According to Boltzmann equation in r2SCAN+U, with Hg's mass set to 23, HgNiO2 (R-3m) (temperature: 300, mass of: Hg, mass: 23.0) (remark: without scattering by spins) has a lattice thermal conductivity along the b axis at room temperature (BTE, r2SCAN+U) with the atomic mass of one element modified of 21.98 W/m·K and a phonon thermal conductivity in the c direction at room temperature from the BTE with r2SCAN+U force constants and an artificial mass for one element of 28.31 W/m·K. According to Boltzmann equation in r2SCAN+U, with O's mass set to 4, VO (vanadium monoxide) (Pmmn) (temperature: 300, mass of: O, mass: 4.0) (remark: without scattering by spins) has a lattice thermal conductivity along the b axis at room temperature (BTE, r2SCAN+U) with the atomic mass of one element modified of 121.43 W/m·K and a phonon thermal conductivity in the c direction at room temperature from the BTE with r2SCAN+U force constants and an artificial mass for one element of 92.09 W/m·K. At the Boltzmann equation in r2SCAN+U, with Sn's mass set to 195.1 level, NiSnO3 (nickel stannate) (R3c) (temperature: 300, mass of: Sn, mass: 195.1) (remark: without scattering by spins) shows a lattice thermal conductivity along the b axis at room temperature (BTE, r2SCAN+U) with the atomic mass of one element modified of 18.35 W/m·K and a phonon thermal conductivity in the c direction at room temperature from the BTE with r2SCAN+U force constants and an artificial mass for one element of 22.14 W/m·K. According to Boltzmann equation in r2SCAN+U, with O's mass set to 4, NiO (Fm-3m) (temperature: 300, mass of: O, mass: 4.0) (remark: without scattering by spins) has a lattice thermal conductivity along the b axis at room temperature (BTE, r2SCAN+U) with the atomic mass of one element modified of 88.53 W/m·K and a phonon thermal conductivity in the c direction at room temperature from the BTE with r2SCAN+U force constants and an artificial mass for one element of 88.53 W/m·K. According to Boltzmann equation in r2SCAN+U, with Cd's mass set to 24.3, CdV2O4 (I41/a) (temperature: 300, mass of: Cd, mass: 24.3) (remark: without scattering by spins) has a lattice thermal conductivity along the b axis at room temperature (BTE, r2SCAN+U) with the atomic mass of one element modified of 15.47 W/m·K and a phonon thermal conductivity in the c direction at room temperature from the BTE with r2SCAN+U force constants and an artificial mass for one element of 13.69 W/m·K.